Calculated properties

a-GeSe, reaction Ge-Ge + H2S → Ge-SH + H-Ge of one molecule with one Ge-Ge bond, one typical bond, r = 2.72 Å, attacked Ge with CN_Se = 2 and CN_Ge = 1, leaving Ge with CN_Se = 2 and CN_Ge = 2, leaving-atom angles to the bond 114°/115°/127° | PBE0-D3(BJ) on r²SCAN+rVV10 geometries (remark: the same calculation in r2SCAN+rVV10 missed its lab check on reaction energies; a learned potential made the glass; other bonds change too; includes a lasting rearrangement of the glass) | overall reaction energy from the free gas molecule and guest-free glass to the product (negative if downhill): 0.63 eV
AlI₃(ads) → AlI₂(ads) + I(ads) on Al/Cu-terminated θ-CuAl₂(101) | RPBE//rev-vdW-DF2 (remark: this method puts whole depositions too far uphill) | reaction energy for separately adsorbed reactants and products: -0.17 eV
surface step SiH₃CH₃(ads) → CH₃(ads) + SiH₃(ads) on Ni/Si-terminated NiSi(111) with a preadsorbed iPr-amd coverage of 1.3 nm⁻², 1.54 nm² cell, iPr-amd: N,N'-diisopropylacetamidinate | r²SCAN+rVV10//rev-vdW-DF2 (remark: not checked against measurements; an adsorbed state may be short-lived) | reaction energy for separately adsorbed reactants and products: -1.12 eV
silicon (100) surface in the 2×1 reconstruction with one hydrogen atom at each end of every dimer, etch step (*Si)2(*SiH)SnH + H(g) → (*Si)(*SiH)SnH2 + *Si• (H• breaking the Sn-Si back bond, from the Sn side; Sn in place of the reacting Si atom), cell area 1.18 nm² | RPBE//r²SCAN+rVV10 (remark: not checked against measurements) | reaction energy ΔEr (product relative to isolated reactants): -0.76 eV
reaction SiH2Cl2* → SiH2Cl* + Cl* on Si-terminated MnP-type RhSi(011) (axes b < a < c) precovered with 8.8 Cl per nm², supercell area of 1.58 nm² | optB88-vdW//rev-vdW-DF2 (remark: not checked against measurements; the layer rearranges into a higher form than its reference, and a lower one may exist; an adsorbed state may be short-lived) | reaction energy for separately adsorbed reactants and products: 0.23 eV
H₂* dissociation to 2 H* on NH/Rh(111) at a coverage of 7.9 NH/nm², supercell area of 1.01 nm² | r²SCAN+rVV10//rev-vdW-DF2 (remark: not checked against measurements; the slab's lower magnetic state isn't used) | reaction energy for separately adsorbed reactants and products: -0.31 eV
the reaction HCO* → CO* + H* on Al/Cu-terminated η2-CuAl(001) (axes b < c < a) | RPBE//rev-vdW-DF2 (remark: not checked against measurements) | reaction energy for separately adsorbed reactants and products: 0.55 eV
cleavage of SiH₃CH₃* into SiH₂CH₃* + H* on a tetragonal MoSi₂(112) slab terminated by Si and pre-covered by 2.4 (CH₃)₃CN per nm², supercell area of 1.65 nm² | rev-vdW-DF2 (remark: not checked against measurements) | reaction energy for separately adsorbed reactants and products: -0.63 eV